amorphous InGaZnO4, In atom (bonded to 5 O; to 6 O without the defect; 2.56 Å from the defect) at an O vacancy holding one H (charge -1; as H on metal; the missing O was bonded to 3 In and 1 Ga; nearest metals In at 2.1 Å, In at 2.3 Å, Ga at 2.4 Å, In at 2.6 Å and Ga at 3.7 Å)
functional: LAK on r²SCAN geometries
remark: such values missed their lab check, which had only other elements; a learned potential made the glass; metals trap two of the electrons, and in HSE06 such forms are almost never as stable as charge +1
quadrupole coupling constant C_Q of ¹¹⁵In: -290 MHz